First-principles data

Compound & Space group & Functional & Remark & Magnetic moment [μB/atom] \\
\hline
Mg$_3$VO$_4$ & P2/c & r2SCAN+U & - & 0.00 \\
AcTa2O6 & Cmmm & r2SCAN+rVV10 & - & 0.00 \\
LiAl$_3$SiSb$_2$ & P3m1 & DFT (r2SCAN) & - & 0.00 \\
MnTe$_2$O$_5$ & Pbcn & r2SCAN+U & - & 0.00 \\
Fe$_3$Ir & Fm$\bar{3}$m & DFT (r2SCAN) & - & 2.40 \\
PdAu3H & R-3m & DFT (r2SCAN) & - & 0.00 \\
La3Lu5Pd4 & Pm & DFT (r2SCAN) & - & 0.00 \\
NiAs-type PtSb & P6$_3$/mmc & DFT (r2SCAN) & - & 0.00 \\
AgNiCoO$_4$ & Pna2$_1$ & HSEsol & - & 0.00 \\
Al$_4$V$_2$O$_{11}$ & R32 & r2SCAN+D4 & - & 0.00 \\
Li$_2$SiS$_3$ & Imm2 & hybrid DFT (HSE06) & - & 0.00 \\
Zn$_3$H$_2$Cl$_4$ & Fdd2 & hybrid DFT (HSE06) & - & 0.00 \\
TaSbO$_4$ & C2/c & r2SCANh & - & 0.00 \\
K$_6$NpB$_{48}$ & Pm$\bar{3}$m & DFT (r2SCAN) & the magnetic order is undecided & 0.06 \\
Tl$_2$Ca$_2$Pb$_2$Mg$_3$Ge$_4$Se$_{16}$ & I$\bar{4}$2d & hybrid DFT (HSE06) & - & 0.00 \\
CaNiCo2O6 & Pnma & DFT (r2SCAN) & - & 0.00 \\